Simulation summary

* vapor-phase HNiPr₂ splitting into neutral CH₃CHNHCH(CH₃)₂ and CH₃ fragments, parent molecule: diisopropylamine: r2SCAN-D4//ωB97X-D3(BJ) (remark: not checked against measurements) bond dissociation energy D_0 3.01 eV
* amorphous InGaZnO4, Zn atom (bonded to 4 O at 1.85 to 2.07 Å), defect-free, quenched sample 4: HSE06 on r2SCAN geometries (remark: such values missed their lab check; a learned potential made the glass) ⁶⁷Zn NQCC (C_Q) -29.4 MHz
* Si0.5Ge0.5(100)-(2×1), with one Cl on each dimer atom, one impact of a neutral 25 eV Ar atom, incident along the normal, on a line that passes 1.58 Å from Cl 1.9 Å above the top and 1.82 Å from Si 2.5 Å below the top, slab at 0 K, depths below the host's highest atom, negative above it: r2SCAN molecular dynamics (remark: the total energy wasn't well conserved; one trajectory, not a mean) ΔPE at 1.2 fs -0.02 eV, ΔPE at 7.1 fs 0.04 eV, ΔPE at 13 fs 0.64 eV, ΔPE at 19.1 fs 3.14 eV, ΔPE at 24.4 fs 6.20 eV, ΔPE at 25.8 fs 6.66 eV
* the reactant complex of the gas-phase ligand exchange IrCp(CO)2 + AlH3 → IrH(CO)2 + AlH2Cp, singlet: ωB97X-D3(BJ) entropy with respect to the infinitely separated reactants (298 K, 1 bar) -156.4 J/(mol K), additional inter-reactant Ir–Al bond distance 2.66 Å, MBO of the extra Ir–Al bond between the two reactants 0.46, Hirshfeld partial charge summed over the first reactant's atoms 0.42 e
* OH-terminated α-cristobalite SiO₂(101), 4.9 single SiOH/nm², reaction O-Hf(NEtMe)3* → O-Hf(NEtMe)(NMeCHMe)* + HNEtMe (hydrogen transfer between ligands; following O-H* + Hf(NEtMe)4 → O-Hf(NEtMe)3* + HNEtMe; the grafted Hf is bonded to one O and one OH of the surface), 1.63 nm² supercell: rev-vdW-DF2//r2SCAN+rVV10 (remark: not checked against measurements; other bonds change too) ΔE to the non-interacting products (reaction energy) 1.76 eV, surface reaction energy excluding product desorption 0.61 eV, desorption energy of the gas-phase product 1.16 eV
* TiO₂ in the rutile structure with Ti partially replaced by Ga and Mo (2 and 1, respectively, in 8 formula units), Imm2 symmetry, lowest in energy of the configurations tested, relaxed at zero stress, axes as in ideal rutile (a ≤ b): r2SCAN+rVV10 (remark: not checked against measurements; undoped rutile TiO2 comes out much too soft; includes local shifts around the defects) average polar shift of Ti in the a direction 0.033 Å, average polar displacement of Ti along b 0.033 Å, mean Ti polar displacement along the c axis 0.000 Å
* cubic silicon (Fd-3m), under uniaxial strain perpendicular to (110), in-plane lattice parameters fixed: HSE06 on r2SCAN geometries (remark: not checked against measurements; a rough estimate, from a coarse k-mesh) ideal strength under uniaxial strain (estimated at the r2SCAN peak strain) 25.2 GPa
* reaction Al(Me-amd)* → Al* + Me-amd* on Al-terminated θ-CuAl2(001), Me-amd: N,N'-dimethylacetamidinate: optB88-vdW//rev-vdW-DF2 (remark: this method puts whole depositions too far uphill) ΔE of reaction with adsorbates at infinite separation -0.24 eV
* tetragonal dihafnium silicide (I4/mcm), V_Hf center: r2SCAN + dilute-defect thermodynamics (remark: this method missed its lab check on diffusion in compounds) Arrhenius formation energy at 300 °C at exact stoichiometry 4.04 eV, effective formation energy at 300 °C with 0.2 at.% excess Hf 5.35 eV, effective formation energy at 300 °C with 0.2 at.% excess Si 3.14 eV
* single interstitial Ru atom in a-W₂N, atom relaxed after insertion at the largest voids, unweighted mean over sites: DFT (r2SCAN) (remark: this method missed its lab check; a learned potential made the glass; a lower path may be missing; single hops understate the barrier to diffusion) minimum single-hop barrier 1.82 eV, saddle-point solution energy of the lowest-barrier hop vs. bulk Ru 2.05 eV
* α-silicon nitride, Mnᵢ center, chemical potentials referenced to the elemental phases: hybrid DFT (HSE06) (remark: a lower state may be missing; a hybrid suits this metal reservoir poorly; not checked against measurements) E_form at the VBM (q = -4) 25.65 eV
* amorphous Al₂O₃ with 7.2 OH per 100 Å² of surface, reaction O-H* + MoCl5 → O-MoCl4* + HCl at a full inhibitor layer of CF3COOH (bound by CF3COOH + OH* → C2O2F3* + H2O; 3.6 per nm²), 1.11 nm² periodic slab, gas held at 10 Pa: transition-state theory on HSE06-D3(BJ)//r2SCAN+rVV10 (remark: not checked against measurements; one patch of a glass that a learned potential made; the slab has a lower form; with estimated vibrations) E_a(from adsorbed state, 400 °C) in the Arrhenius rate law 2.13 eV, log10 k_fwd (k_fwd in s⁻¹, adsorbed reactant) at 400 °C -2.7, base-10 logarithm of the reverse rate coefficient in s⁻¹ at 400 °C 4.6, log10 of the reactive sticking probability at 400 °C -17.2